Simulation summary

compound; system; functional; remark; result
the reaction AlHCl2* → AlHCl* + Cl* on Ru(0001); -; optB88-vdW//rev-vdW-DF2; "the same calculation in rev-vdW-DF2 missed its lab check; the saddle is mainly another motion than the bond's breaking"; "E_TS − E_IS, with the adsorbed reactant as initial state 0.10 eV; E_TS relative to the gas-phase reactant -2.75 eV"
HCO(ads) → CH(ads) + O(ads) on Rh(111) at a C precoverage of 4.0 nm⁻²; 1.01 nm² surface supercell; r2SCAN+rVV10//rev-vdW-DF2; "the same calculation in rev-vdW-DF2 missed its lab check on clean surfaces' barriers; the layer rearranges into a higher form than its reference, and a lower one may exist; the slab's lower magnetic state isn't used"; "E_TS − E_IS, with the adsorbed reactant as initial state 1.61 eV; activation barrier for the back reaction starting from separately adsorbed products 1.68 eV; ΔE_TS relative to the clean surface (gas-phase reference for both) 0.53 eV"
*CH₃OH → *CH₃O + *H over Mo(110); -; RPBE//rev-vdW-DF2; -; "E_TS − E_IS, with the adsorbed reactant as initial state 0.41 eV; E_TS relative to the gas-phase reactant 0.13 eV"
reaction AlCpCl* → AlCl* + (Cp)* on Al/Rh-terminated RhAl(110); -; optB88-vdW//rev-vdW-DF2; the same calculation in rev-vdW-DF2 missed its lab check; E_TS − E_IS, with the adsorbed reactant as initial state 0.23 eV
the reaction Ta(NH)Br4* → TaBr4* + NH* on N-terminated ε-TaN(10-11); -; optB88-vdW//rev-vdW-DF2; "the same calculation in rev-vdW-DF2 missed its lab check; the barrier may be too low, as DFT didn't follow the whole path"; E_TS − E_IS, with the adsorbed reactant as initial state 1.01 eV
CH₃CH* dissociation to CH₃C* and H* on Mo/Si-terminated t-MoSi₂(110); -; optB88-vdW//rev-vdW-DF2; the same calculation in rev-vdW-DF2 missed its lab check; E_TS − E_IS, with the adsorbed reactant as initial state 0.15 eV
dissociation step Al(CH₃CH(CH₂)CH₃)2Cl(ad) → Al(CH₃CH(CH₂)CH₃)2(ad) + Cl(ad) on the Al/Ni-terminated NiAl(110) slab; -; optB88-vdW//rev-vdW-DF2; "the same calculation in rev-vdW-DF2 missed its lab check; the saddle has no imaginary mode on a rigid slab"; "E_TS − E_IS, with the adsorbed reactant as initial state 0.33 eV; E_TS relative to the gas-phase reactant -1.33 eV"
bond scission of adsorbed CH₂NC that gives CH₂* and CN* on the Si-terminated (111) surface of CoSi₂; -; optB88-vdW//rev-vdW-DF2; the same calculation in rev-vdW-DF2 missed its lab check; E_TS − E_IS, with the adsorbed reactant as initial state 1.01 eV
reaction Al(N(CH3)2)(Cp)* → Al(N(CH3)2)* + (Cp)* on Al-terminated RuAl(100); -; optB88-vdW//rev-vdW-DF2; the same calculation in rev-vdW-DF2 missed its lab check; E_TS − E_IS, with the adsorbed reactant as initial state 0.49 eV
surface reaction SiIN(C(CH₃)(NCH(CH₃)₂))(CH(CH₃)₂)(ads) → SiN(C(CH₃)(NCH(CH₃)₂))(CH(CH₃)₂)(ads) + I(ads) on NiSi(111) with Ni/Si termination; -; optB88-vdW//rev-vdW-DF2; "the same calculation in rev-vdW-DF2 missed its lab check; the surface itself rearranges; the saddle has no imaginary mode on a rigid slab"; E_TS − E_IS, with the adsorbed reactant as initial state 0.10 eV
the reaction Ti(NH3)Br* → TiBr* + NH3* on N/Ti-terminated TiN(100); -; optB88-vdW//rev-vdW-DF2; the same calculation in rev-vdW-DF2 missed its lab check; E_TS − E_IS, with the adsorbed reactant as initial state 0.54 eV
elementary step SiCl₂OH* → SiClOH* + Cl* on the Ru/Si-terminated (110) surface of RuSi in the CsCl structure type; -; rev-vdW-DF2; this method missed its lab check; E_TS − E_IS, with the adsorbed reactant as initial state 0.63 eV